Calculated properties

[DFT-r2SCAN] Ti₆CO₂ (space group Pnnm, orthorhombic), neutral vacancy on the Ti sublattice (V_{Ti}) (site 1 of 2), cell size N_atoms = 36: mean density of states in a window of roughly ±0.4 eV centred on E_F = 0.682 states/eV per atom
[r2SCAN+SOC] Ag5Al6 (space group C2/m): mean density of states in a window of roughly ±0.4 eV centred on E_F = 0.279 states/eV per atom
[r2SCAN+rVV10] CoCrP2 (space group P21/m), Fe substituting for Co, 12.5% Fe: mean density of states in a window of roughly ±0.4 eV centred on E_F = 0.642 states/eV per atom
[DFT-PBEsol] Pd₂Cu₃ (space group C2/m, monoclinic): mean density of states in a window of roughly ±0.4 eV centred on E_F = 0.442 states/eV per atom
[DFT-PBEsol] TaRuCoZn (space group F-43m), Fe substituting for Ru, 1 in 8: mean density of states in a window of roughly ±0.4 eV centred on E_F = 0.304 states/eV per atom
[TM] V₄GeSiN₂ (space group P6̄m2, hexagonal) (remark: doubtful: the cell isn't fully relaxed): mean density of states in a window of roughly ±0.4 eV centred on E_F = 0.784 states/eV per atom
[DFT-r2SCAN] Ti₂Cu₂Al₁₁Ga (space group P1, triclinic), well-separated dopants: mean density of states in a window of roughly ±0.4 eV centred on E_F = 0.316 states/eV per atom
[DFT-PBEsol] MgSc2InN (space group P4/mmm), neutral In-on-Sc antisite, 30-atom cell: mean density of states in a window of roughly ±0.4 eV centred on E_F = 0.273 states/eV per atom
[r2SCAN+SOC] Sr₄MgZn₃ (space group Pmm2, orthorhombic), Hf dopant on a Sr site (Hf_{Sr}) (next to 2 Mg and 5 Zn), sublattice concentration 1/16: mean density of states in a window of roughly ±0.4 eV centred on E_F = 0.818 states/eV per atom
[DFT-r2SCAN] CrRu₂Pt₃ (space group Amm2, orthorhombic): mean density of states in a window of roughly ±0.4 eV centred on E_F = 1.047 states/eV per atom
[DFT (LDA)] Y₆NiIn₂ (space group P6̄2m, hexagonal), neutral vacancy on the Y sublattice (V_{Y}) (14-fold site), cell size N_atoms = 27: mean density of states in a window of roughly ±0.4 eV centred on E_F = 1.264 states/eV per atom
[TM] HfNbTi₂O₈ (space group Immm, orthorhombic): mean density of states in a window of roughly ±0.4 eV centred on E_F = 0.368 states/eV per atom, spin polarisation near the Fermi level = 44.75 %, largest local spin magnetic moment μ_spin = 0.311 μB